When Ni₁₂V₂P₇ [P6̄, no. 174] is calculated with DFT (r2SCAN), the shortest Ni–P bond length is 2.13 Å and the shortest V–P bond length is 2.66 Å. We ran DFT (r2SCAN) on Co₅VTi₄ [P4/mmm, no. 123] and found that its shortest V–Co bond length is 2.54 Å and its shortest Ti–Co bond length is 2.56 Å.